Task: estimate the r2SCAN+rVV10 result for the etch step (*N)2SiF2 + H(g) → (*N)SiHF2 + *N• (H• breaking the Si-N back bond, from the Si side; once the site has reacted with 1 HF) on amorphous Si₃N₄ terminated with 4.3 F atoms and 4.3 NH groups per nm² (initial-state bond distances from one Si at the site: 1.58 and 1.58 Å to F, 1.72 and 1.74 Å to N, with the 1.74 Å bond breaking, surface cell of 1.16 nm²) (remark: one patch of a glass that a learned potential made; one site of one small amorphous model; the surface is metastable, as it has a lower form).
Answer: ZPE correction to the reactant adsorption energy 0.04 eV

Task: estimate the r2SCAN+rVV10 result for the reaction Cr(CO)6 → Cr(CO)5* + CO (neutral ligand's displacement) on hydroxylated α-Al₂O₃ substrate, (0001) face, bridging OH site density 15.3 nm⁻² (cell cross-section 1.37 nm² parallel to the surface).
Answer: zero-point energy correction to the adsorption energy before reaction 0.01 eV and zero-point vibrational energy (ZPVE) correction to the reaction energy between separated reactants and separated products -0.08 eV

Task: estimate the r2SCAN+rVV10 result for the reaction O-In(NMe2)2* + NH3 → O-In(NH2)(NMe2)* + HNMe2 (co-reactant's ligand exchange; following O-H* + In(NMe2)3 → O-In(NMe2)2* + HNMe2; the grafted In is bonded to one O and one OH of the surface) on α-cristobalite SiO2(101) with 4.9 single silanols per nm² (1.63 nm² cell) (remark: the starting surface has a lower form).
Answer: zero-point energy correction to the adsorption energy before reaction 0.11 eV and change in zero-point energy from isolated reactants to isolated products 0.04 eV